Simulation summary

compound  space group  functional  volumetric mass density [g cm⁻³]  formation energy with respect to competing phases [meV per atom]  cohesive energy per atom [eV atom⁻¹]  D(EF) [per eV per atom]
Cu2PbTh2  No. 127  r2SCAN meta-GGA  11.34  34  4.78  0.70